DFT results

* 4H-SiC (P63mc), Au on Si's site, 4H polytype, hexagonal (h) Si site, neutral, 3 unpaired electrons, 1e20 defects/cm³, averaged over directions: PBEsol (partly with r²SCAN force constants) + T-matrix and Boltzmann transport (remark: the same calculation in r2SCAN missed its lab check; leaves out scattering by the defect's spin or reorientation; from a small supercell, whose images affect the defect strongly) k_L (T = 200 K) 168 W m-1 K-1, k_L (T = 400 K) 107 W m-1 K-1, k_L (T = 600 K) 80.3 W m-1 K-1